r2SCAN predicts that a (110)-oriented Co3In2O8 surface (C2/m) (4.9 Å thick) has a maximum spin magnetic moment on a single atom of 1.839 μB.
r2SCAN+rVV10 predicts that MgNi2IrO6 (R3) (remark: doubtful) has a maximum spin magnetic moment on a single atom of 1.373 μB.